HSE06 ΔSCF gives a Zr atom (bonded to 6 O at 2.08 to 2.23 Å and 1 Cl at 2.52 Å; bonded to the added Cl; 1.5 Å into the orthorhombic Hf0.5Zr0.5O2 from the interface) at an O vacancy with added Cl (charge -1; 0.1 Å into the amorphous SiO2 from the interface) in a stack of Hf0.5Zr0.5O2 (orthorhombic, (100) orientation) on SiO2 (amorphous) (remark: atoms' shifts narrowly missed their lab check; one small model of the interface; the alloy is an ordered stand-in; includes a wider rearrangement of the stack; atoms move off their sites) a Zr 3d core-level shift vs. the average line in pristine orthorhombic Hf0.5Zr0.5O2 of -0.01 eV.